{"compound": "C2N3Sc2Ti3", "space_group": "I4/mmm", "method": "DFT (r2SCAN)", "bulk elastic modulus [GPa]": 244}
{"compound": "CrSCl", "space_group": "Pmmn", "method": "r²SCAN+rVV10", "bulk elastic modulus [GPa]": 37}
{"compound": "Ag2In6Ga2As7Te3", "space_group": "C2", "method": "DFT (r2SCAN)", "bulk elastic modulus [GPa]": 54}
{"compound": "AgMoS4Ta", "space_group": "Cmcm", "method": "r²SCAN+rVV10", "bulk elastic modulus [GPa]": 79}